First-principles data

According to DFT-r2SCAN, Al2B3P4As (space group R3m) has a mean electron effective mass of 0.40 m_e. According to DFT-r2SCAN, PtNa2C6N6 (space group #162) (biaxial ε∥ = +1%, (0001) plane) has a mean electron effective mass of 3.48 m_e. According to HISS, CsHTe (space group #11) has a mean electron effective mass of 0.45 m_e. According to DFT-HSE06, ordered Cd0.8Zn0.2Se (space group #82) has a mean electron effective mass of 0.11 m_e. At the DFT-r2SCAN level, Ce2HfO6 (space group P-3m1) (-3% uniaxial strain along [0001]) (remark: doubtful) shows a mean electron effective mass of 4.16 m_e. Measurements on unstrained SiC (phase not stated) find an electron mass of 0.6 m_e. At the mBJ level, 8H-SiC (space group #186) (biaxial ε∥ = -2.4%, (11-20) plane) shows a mean electron effective mass of 0.42 m_e. Experiment gives unstrained ZnGaInO4 (amorphous) an electron mass of 0.34 m_e. At the GAM level, ZnGaInO4 (space group #160) (under biaxial strain of +3% in the (11-20) plane, other dimensions fixed) shows a mean electron effective mass of 0.16 m_e. According to DFT (LDA), BiLi9Sb2 (space group #71) (remark: doubtful) has a mean electron effective mass of 0.37 m_e. At the DFT-r2SCAN level, AlMgCsP2 (space group #12) shows a mean electron effective mass of 0.46 m_e. At the DFT-PBEsol level, AlGaCu2O4 (space group #164) (biaxial ε∥ = +0.8%, (0001) plane) shows a mean electron effective mass of 0.54 m_e. Measurements on GaP (F-43m) at ambient pressure find an electron mass of 0.254 m_e. According to SCAN+rVV10, wurtzite GaP (space group P63mc) (at 2 GPa) (remark: doubtful) has a mean electron effective mass of 0.32 m_e. At the rVV10 level, F (space group #166) (under 4 GPa) (remark: doubtful: two programs disagree under rVV10) shows a mean electron effective mass of 1.19 m_e. At the r2SCAN+D3(BJ)-ATM level, C10H8I2N2Pt (space group #15) (under 0.5 GPa) (remark: doubtful) shows a mean electron effective mass of 2.70 m_e. At the DFT-PBEsol level, ordered PbI1.5Br0.5 (space group #164) (with the lattice vectors of Ba2I3Br) (remark: doubtful: two programs disagree under PBEsol) shows a mean electron effective mass of 0.49 m_e. At the r2SCAN+D3(BJ) level, GePSe (space group #12) shows a mean electron effective mass of 0.67 m_e. At the rev-vdW-DF2 level, SnPSe (space group #52) (biaxial ε∥ = -1%, (001) plane) shows a mean electron effective mass of 0.47 m_e. At the optPBE-vdW level, HfAl2ZnN4 (space group #121) shows a mean electron effective mass of 0.56 m_e. At the DFT-PBEsol level, ordered Mg0.75Zn0.25S (space group #215) shows a mean electron effective mass of 0.23 m_e. According to GAM, Cs2InF5 (space group P4/mmm) has a mean electron effective mass of 0.61 m_e. According to SCAN, PbGeO3 (space group #59) has a mean electron effective mass of 0.42 m_e. According to DFT-PBEsol, ScInN2 (space group R-3m) has a mean electron effective mass of 0.69 m_e. At the GLLB-SC level, Zn3BeSe4 (space group #215) (uniaxial [001] strain of +3%) shows a mean electron effective mass of 0.15 m_e. According to DFT-PBEsol, HfPbS3 (space group #161) (biaxial ε∥ = -0.8%, (0001) plane) has a mean electron effective mass of 0.37 m_e. According to DFT (LDA), Li3SbS3 (space group #148) (biaxial ε∥ = +1%, (0001) plane) (remark: doubtful) has a mean electron effective mass of 1.27 m_e. According to DFT-PBEsol, RbHSe (space group P21/m) has a mean electron effective mass of 0.32 m_e. At the DFT-r2SCAN level, Sc2HgCu2S5 (space group #8) shows a mean electron effective mass of 0.54 m_e. At the HLE17 level, Y4In3BN8 (space group #156) (under 5 GPa) shows a mean electron effective mass of 0.14 m_e. According to HSE12s, ordered Cs0.5Na0.5Br (space group #129) has a mean electron effective mass of 0.37 m_e. According to DFT-r2SCAN, ScMgNO (space group #57) (under 4.5 GPa) has a mean electron effective mass of 0.66 m_e. According to r2SCAN+D3(BJ), AlGa4InAs6 (space group #25) has a mean electron effective mass of 0.06 m_e. According to r2SCAN+D3(BJ), ordered BiSe1.75S0.25 (space group #8) (uniaxial [010] strain of -0.8%) has a mean electron effective mass of 0.24 m_e. At the DFT-PBEsol level, Al3N2As (space group #36) (under biaxial strain of +2.25% in the (001) plane, other dimensions fixed) shows a mean electron effective mass of 0.33 m_e.